DFT results

We ran r2SCAN on UB4 (P4/mbm) and found that its density is 9.25 g/cm³, its energy above the convex hull of competing phases is -111 meV/atom, its cohesive energy is 6.61 eV atom⁻¹ and its N(EF) is 0.11 per eV per atom. As measured, it has a density of 9.38 g/cm³ (tetragonal) and a cohesive energy of 6.36 eV per atom (tetragonal, atomization energy from thermochemical data at 298 K).
When cobalt hydroxide phosphate (Cc, no. 9) is calculated with r2SCAN+U, the density is 4.03 g/cm³ and the energy above the convex hull of competing phases is 59 meV/atom.
We ran r2SCAN on Y3Ag3Ga8 (Immm, no. 71) and found that its computed bandgap energy is 0.00 eV.
We ran r2SCAN+U on Bi5Mn3Fe3O18 (P1, no. 1) and found that its frozen-geometry energy gain of ferromagnetic over antiparallel order is -2.4 meV per magnetic atom, its change in ferromagnetic stabilization energy per 1% increase in volume is 0.49 meV per magnetic atom, its (V_↑↑ − V_↑↓)/V_↑↓ is 0.10 %, its moment magnitude with parallel spin alignment relative to that with antiparallel alignment is 1.01, its absolute change in E_AFM − EFM at ΔV/V = +1% is 0.49 meV per magnetic atom and its unsigned relative volume change to equalize the energies of the two spin orders is 1.5 %.